When Nb4Mn [I4/m] (+1% biaxial strain in the (001) plane) is calculated with r2SCAN, the lowest optical-branch frequency at the BZ center (negative for an imaginary mode) is 151.1 cm⁻¹.

We ran LDA on Ca2SeF2 [No. 139] (remark: without LO-TO splitting) and found that its highest optical phonon frequency at Γ is 380 cm⁻¹.

We ran r2SCAN on GaIn3N2SbAs [No. 8] and found that its average distance from As to its 4 nearest neighbors is 2.601 Å and its average distance from Sb to its 4 nearest neighbors is 2.708 Å.

We ran PBEsol on Ag2Si [No. 129] and found that its lowest optical-branch frequency at the BZ center (negative for an imaginary mode) is 43.19 cm⁻¹.